DFT results

r2SCAN+rVV10//rev-vdW-DF2 gives the reaction Rh(CH2CHCH2)(CH2CCH2)* → Rh(CH2CHCH2)* + CH2CCH2* on Si-terminated MnP-type RhSi(011) (axes b < a < c) (remark: this method puts whole depositions too far uphill) a reaction energy with each species adsorbed separately of 0.00 eV.
HSE gives As on Cu's site in Cu2O in Pn-3m (with the pure elements as reservoirs) (remark: not checked against measurements) a formation energy (E<sub>F</sub> = E<sub>g</sub>/2) of 1.84 eV, a thermodynamically stable charge state at E<sub>F</sub> = E<sub>VBM</sub> + E<sub>g</sub>/2 of 0.00 e, a formation energy E<sub>f</sub> of the defect with charge +1 for a Fermi level at the top of the valence band of 1.44 eV, a formation energy E<sub>f</sub> of the defect with charge 0 for a Fermi level at the top of the valence band of 1.84 eV, a formation energy E<sub>f</sub> of the defect with charge -1 for a Fermi level at the top of the valence band of 3.37 eV and a formation energy E<sub>f</sub> of the defect with charge -2 for a Fermi level at the top of the valence band of 5.17 eV.
r²SCAN predicts that a Mg substitutional on Hf complexed with interstitial H (Mg<sub>Hf</sub>–H<sub>i</sub>) in monoclinic HfO<sub>2</sub> in P2<sub>1</sub>/c (charge state -1) has a net atomic charge from Bader analysis for one Hf atom 3.3 Å from the center of the defect of 2.63 e, a net atomic charge from Bader analysis for one O atom 3.6 Å from the center of the defect of -1.36 e and a net atomic charge from Bader analysis for one Hf atom 3.6 Å from the center of the defect of 2.64 e.
GGA-PBEsol gives Zn at the Σ5 (210)[001] symmetric tilt grain boundary in bcc Mo (one solute atom per 0.89 nm²) (remark: only its sign in r2SCAN was checked against measurements) an effect of solute on work of separation, per solute atom, Rice-Wang (positive = cohesion-enhancing, negative = embrittling), ground-state solute site on either fracture surface of -1.30 eV.
GGA-PBEsol predicts that perovskite SrTiO<sub>3</sub> with 3 Sr replaced by Ba in a supercell of 4 formula units (lowest arrangement found, (110) film at 0% biaxial strain, space group Pm, pseudocubic axes a ≤ b) (remark: not checked against measurements; for one orientation of the dopants; the cell is polar, so this may be a frozen ferroelectric's response; omits the quantum motion that keeps real SrTiO3 non-polar; includes local shifts around the defects) has a formal-charge ionic polarization of 21.2 μC/cm2.
r2SCAN+rVV10//rev-vdW-DF2 gives the reaction SiHCH2CHCH2(a) → SiCH2CHCH2(a) + H(a) on PtSi(011), Si termination, b < a < c axis convention (remark: not checked against measurements) a reaction energy with each species adsorbed separately of -0.31 eV.
PBEsol on HSE06 geometries gives the vacancy complexed with interstitial H (V<sub>C</sub>–H<sub>i</sub>) in diamond (C) (q = -1, S = 1, approx. C3v) a combined contribution of all carbon atoms to the net spin magnetisation of 1.90 electrons and a combined contribution of all hydrogen atoms to the net spin magnetisation of 0.10 electrons.
ωB97M-V/C-PCM//B3LYP-D4 predicts that the Si–O bond-breaking reaction in the etching of SiO<sub>2</sub> by aqueous OH⁻ with N(CH<sub>3</sub>)<sub>4</sub>⁺, modeled by the Si(OSiH<sub>3</sub>)F<sub>2</sub>-OSiH<sub>3</sub> cluster (associative alternative to the most favorable pathway found, 1 M etchant as a preformed complex, 3 added explicit waters) (remark: this method missed its lab check) has a ΔG‡(25 °C, largest rise from reactants or any earlier minimum) of 62.2 kJ mol⁻¹.
r2SCAN-D4//ωB97X-D3(BJ) predicts that gaseous B2Cl4 (name: diboron tetrachloride) (remark: not checked against measurements) has an electron affinity (vertical) of 0.45 eV and a vertical detachment energy of the anion of 2.37 eV.
PBEsol (partly with r2SCAN force constants) + T-matrix and Boltzmann transport predicts that Mg on Zn's site in wurtzite ZnO in P63mc (neutral, averaged over directions) (remark: the same calculation in r2SCAN missed its lab check) has a defect concentration n<sub>d</sub> that lowers κ<sub>L</sub> by 10% at room temperature of 1.1e+20 cm^-3.
TASK predicts that SnP in I4mm (remark: not checked against measurements) has an areal ballistic conductance for transport normal to the (001) plane of 0.207 ×10¹⁵ S/m², an areal ballistic conductance for transport normal to the (100) plane of 0.768 ×10¹⁵ S/m², an areal ballistic conductance for transport normal to the (110) plane of 0.668 ×10¹⁵ S/m², an areal ballistic conductance for transport normal to the (101) plane of 0.654 ×10¹⁵ S/m², an areal ballistic conductance for transport normal to the (111) plane of 0.622 ×10¹⁵ S/m² and a ⟨G/A⟩ in the ballistic limit, averaged over all plane normals of 0.587 ×10¹⁵ S/m².
scalar-relativistic r2SCAN gives a pair of neutral Ti and Xe atoms in vacuum (most stable electronic state found, E = 0 for the dissociated atoms) (remark: not checked against measurements) an E<sub>int</sub> at R = 0.25 Å of 11878.6 eV, an E<sub>int</sub> at R = 0.3 Å of 7644.2 eV, an E<sub>int</sub> at R = 0.35 Å of 5167.6 eV, an E<sub>int</sub> at R = 0.4 Å of 3641.6 eV, an E<sub>int</sub> at R = 0.45 Å of 2655.1 eV and an E<sub>int</sub> at R = 0.5 Å of 1961.9 eV.